Calculations on BaCaZrNbO$_{6}$ in No. 8 (periodic 1/1 multilayer) with DFT-LDA yield a calculated bandgap energy of 0.0 eV.
Calculations on ordered Zn$_{0.5}$Cd$_{0.5}$CO$_{3}$ in No. 148 (periodic 1/1 multilayer) with HSE06@PBE yield a calculated bandgap energy of 5.3 eV.
Calculations on Sc2TaNbO8 in Cmmm (2 + 2 superlattice) with HSE yield a calculated bandgap energy of 3.7 eV.
With HSE06@PBE, we obtain for ordered Rb$_{0.25}$Na$_{0.25}$Li$_{0.5}$Se in No. 164 (periodic 2/2 multilayer) a calculated bandgap energy of 1.4 eV.
With LDA (VWN)+SOC, we obtain for a sheet of GeSe2 a calculated bandgap energy of 0.0 eV.
With RPBE, we obtain for WNbMo$_{2}$ in No. 225 a calculated bandgap energy of 0.0 eV.
With r²SCAN+D3(BJ), we obtain for a 2D form of ordered In$_{0.5}$Ga$_{0.5}$Se$_{0.5}$Te$_{0.5}$ (bilayer, one layer rotated by 180°, Te directly above In) a calculated bandgap energy of 1.5 eV.
With r²SCAN, we obtain for ordered AgTa$_{0.5}$Nb$_{0.5}$O$_{3}$ in No. 155 (periodic 2/2 multilayer) a calculated bandgap energy of 1.8 eV.
Experimentally, ZnSe (P63mc) has a band gap of 2.8 eV (wurtzite). Calculations on wurtzite zinc selenide with BLYP+D3 yield a calculated bandgap energy of 1.4 eV.
With GGA-PBEsol, we obtain for In$_{2}$GaN$_{3}$ in No. 156 a calculated bandgap energy of 0.0 eV.
With rev-vdW-DF2, we obtain for a 2D form of tungsten disulfide (two monolayers stacked with a 180° twist, sulfur above sulfur) a calculated bandgap energy of 1.7 eV.
With PBE+D3(BJ), we obtain for a 2D form of SnZnTe$_{2}$ a calculated bandgap energy of 1.0 eV.